DFT results

- TiV4Pt5 in P4/mmm, (110) surface, 7.6 Å film: r2SCAN meta-GGA density of states within about 0.2 eV of the Fermi level 1.184 states/eV per atom
- barium silver copper antimonide (BaAgCuSb2), slab cut parallel to the (100) plane, slab thickness of about 7 Å, indexed in the ordered cell, Cu atoms nearest the surface replaced with Co: r2SCAN meta-GGA density of states within about 0.2 eV of the Fermi level 0.427 states/eV per atom, spin polarisation near the Fermi level -8.34 %, largest spin moment on one atom 1.859 μB
- calcium nickel antimonide (Ca6NiSb2) in P-62m, hexagonal, (10-10)-oriented surface, film thickness 14.2 Å: MS-PBEl density of states within about 0.2 eV of the Fermi level 0.529 states/eV per atom
- FeAl5 intermetallic in Pmma, orthorhombic, (001)-oriented surface, film thickness 20.8 Å: HSE06 hybrid DFT density of states within about 0.2 eV of the Fermi level 0.270 states/eV per atom
- Y3PdAg2 intermetallic in P4/mmm, tetragonal, (110)-oriented surface, film thickness 10.0 Å: HSE06 hybrid DFT density of states within about 0.2 eV of the Fermi level 0.671 states/eV per atom
- ScZr4Ru5 intermetallic in P4/mmm, tetragonal, (110)-oriented surface, film thickness 9.1 Å: HSE06 hybrid DFT density of states within about 0.2 eV of the Fermi level 0.619 states/eV per atom
- Ti2MoGe6 in C222, (001) surface, 20.1 Å film: GGA-PBEsol density of states within about 0.2 eV of the Fermi level 0.580 states/eV per atom
- Ag2Al intermetallic in C2/c, monoclinic, (100)-oriented surface, film thickness 7.1 Å: BEEF-vdW density of states within about 0.2 eV of the Fermi level 0.278 states/eV per atom
- scandium telluride (Sc2Te), slab cut parallel to the (100) plane, film thickness ~8 Å: r2SCAN meta-GGA density of states within about 0.2 eV of the Fermi level 1.071 states/eV per atom
- Sc3BiTe2 in I4/mmm, (110) surface, 5.8 Å film: r²SCAN+D3(BJ)-ATM density of states within about 0.2 eV of the Fermi level 0.743 states/eV per atom
- TiRu5Al4 intermetallic in P4/mmm, tetragonal: HSE06 hybrid DFT density of states within about 0.2 eV of the Fermi level 0.540 states/eV per atom
- Mg3Au4Zn intermetallic in P4/mmm, tetragonal: r²SCAN+SOC density of states within about 0.2 eV of the Fermi level 0.240 states/eV per atom